Simulation summary

[r²SCAN+rVV10//rev-vdW-DF2] conversion of Ru(PF3)* to PF3* and Ru* on the phosphorus-covered (5.9 atoms/nm²) (0001) face of ruthenium, simulation cell of 1.02 nm² in the surface plane (remark: the same calculation in rev-vdW-DF2 missed its lab check on clean surfaces' barriers; the surface itself rearranges; an adsorbed state may be short-lived; the barrier may be too low, as DFT didn't follow the whole path): E_TS − E(separately adsorbed products) = 1.52 eV